r²SCAN run on BaGa(BO3)F2 in No. 176 finished: Ba 5p orbital occupancy per atom = 5.9, centre of gravity of the occupied Ba 5p states with respect to the top of the valence band = -9.56 eV, Ga 4s orbital occupancy per atom = 0.5, centre of gravity of the occupied Ga 4s states with respect to the top of the valence band = -5.86 eV, Ga 4p orbital occupancy per atom = 0.7, centre of gravity of the occupied Ga 4p states with respect to the top of the valence band = -3.83 eV
r2SCAN+rVV10 run on CsPbYO3 in No. 11 finished: average electron effective mass = 1.30 m_e